DFT results

compound	symmetry	case	method	result
Tl₂CuAgCl₆	I4/mmm	(100)-oriented surface, film 10.3 angstroms in thickness	GGA-PBEsol	specific surface energy 0.23 J m-2
Zn₁₀YCa	Pmmm	substitutional lithium on the zinc site (site 2 of 5), 1/20 substitution	r²SCAN	mean density of states in a window of roughly ±0.4 eV centred on E_F 0.304 states/eV per atom
Ga₂PdPtTi₂	P6̄m2	substitutional mercury on the gallium site (next to 3 Pd, 2 Pt and 6 Ti), 12.5% Hg-doped	GGA-PBEsol	mean density of states in a window of roughly ±0.4 eV centred on E_F 0.645 states/eV per atom
Bi₂In₅Te	Fmm2	-	r²SCAN	length of lattice vector a 11.45 Å; lattice parameter b 12.28 Å; lattice parameter c 6.753 Å